Simulation summary

At the DD-r²SCAN level, Ca on Zr's site next to a vacancy of O in monoclinic ZrO2 (space group P21/c) (in its lowest form at each charge) (remark: not checked against measurements) shows a minimum principal component of the elastic dipole tensor for q = 0 (positive = expansive) of 5.5 eV, an intermediate eigenvalue of the elastic dipole tensor in charge state 0 (positive for lattice expansion) of 6.5 eV and a highest principal component of the elastic dipole tensor, P_max (charge state 0, positive for expansion of the host) of 7.3 eV.

According to rev-vdW-DF2, an ordered monolayer of the alkyne C8H6 (R-C≡CH → RCC* + ½ H2, R = phenyl) on bare Al(111) (4.84 molecules per nm², 2 per cell) has a mean molecule–substrate bond count of 2 per molecule and an average length of the bonds between the molecule's carbon and surface aluminum of 2.10 Å.

According to r²SCAN on r²SCAN+rVV10 geometries, a surface Hf atom (bonded to 6 O, and to Cl of the adsorbate; 3.1 Å below the adsorbate-free surface's top heavy atom) beside intact adsorbed Si2Cl6 on amorphous HfO2 with 6.7 OH per nm² (coverage 0.84 per nm²) (remark: one small patch, and a learned potential made the glass; at best metastable, as a reacted form is lower) has an initial-state Bader charge of Hf (no core hole) of 2.65 e and a q_Bader(Hf) with the core hole (hole charge included) of 2.78 e.

At the HSE06 level, a Sn–As defect pair (Sn_Ga–As_Ga) in zinc-blende GaAs (space group #216) (charge 0, spin 1/2, about Cs symmetry, nucleus: As with 4 Ga at 2.44 to 2.45 Å, 5.57 Å from the atom with the most spin, mean of 2 alike) (remark: the isotropic part lacks core polarization; in a test radical the isotropic part was over 25% off the all-electron value) shows a ⁷⁵As isotropic hfcc of 52.1 MHz and a ⁷⁵As anisotropic HFCC (A∥ − A_iso)/2 of 4.13 MHz.

At the r2SCAN level, a N–N defect pair (N_i–N_i) in wurtzite GaN (space group #186) (charge 0, C1 symmetry, local vibrational mode: the 7th highest of 7 found about its light atoms, mostly of atoms other than the defect's N and N, in a phonon gap) shows a modal KE fraction (N neighbor, 1.36 Å from defect N) of 0.40, a fraction of the mode's kinetic energy on a nearby Ga atom (larger contribution of 2 such atoms) of 0.12, a mode KE fraction on one Ga (1.89 Å from defect N) of 0.11, a fractional contribution of a nearby gallium atom to the kinetic energy of the mode (lesser of 2 such contributions) of 0.10 and a mode KE fraction on one Ga (1.95 Å from defect N) of 0.02.

At the harmonic transition-state theory on r²SCAN+rVV10//rev-vdW-DF2 level, the reaction CH3OH* → CH3O* + H* on Ru(0001) precovered with 11.8 O per nm² (1.02 nm² cell) (remark: the same calculation in rev-vdW-DF2 missed its lab check on clean surfaces' barriers) shows a log10 of the forward rate constant in s⁻¹ at 200 °C of 0.0, a log10 of the forward rate constant in s⁻¹ at 300 °C of 2.3, a log10 of the forward rate constant in s⁻¹ at 400 °C of 3.9, a log₁₀(k_−1/s⁻¹), reverse step, per site with θ = 1 for each reacting adsorbate, T = 300 °C of 4.5 and a base-10 logarithm of the reaction probability per incident gas molecule at 300 °C, if not blocked by the layer of -6.4.

At the r2SCAN level, a Ga atom (bonded to 4 O; 3.57 Å from the defect) at interstitial H (charge -1; as H on metal; nearest metals Zn at 1.7 Å, Zn at 2.0 Å, In at 2.4 Å, In at 2.8 Å and Ga at 3.6 Å) in amorphous 2:3:1 indium-gallium-zinc oxide (remark: such values missed their lab check; a learned potential made the glass; usually not the lowest form at this charge; includes a lasting rearrangement of the glass; the sign means little, as η is near 1) shows a ⁷¹Ga QCC (C_Q) of -12.8 MHz and an electric-field-gradient (EFG) asymmetry η of 0.91.

According to r2SCAN, oxygen interstitial in a-In2O3 (site whose q = 0 relaxed structure is a peroxide, In–O distances 2.16 and 2.22 Å to one O and 2.11, 2.33 and 2.53 Å to its partner) (remark: a learned potential made the glass; not checked against measurements, and a related check on crystals missed; a single hole may be bound too weakly; one site in one model) has an Ec − ε(-/0) of 0.52 eV, an Ec − ε(2-/-) of 0.67 eV, an ε(-/0) − Ev of 0.56 eV and an ε(2-/-) − Ev of 0.41 eV.